Simulation summary

- InTe, sheet, +1% biaxial strain in its plane: PW91 strain energy E_s 0.816 meV/atom, avg. in-plane σ_2D (tension > 0) 0.512 N/m
- Li2PbIn (Fm-3m): PBEsol+D3(BJ) formation energy from the elements -0.34 eV per atom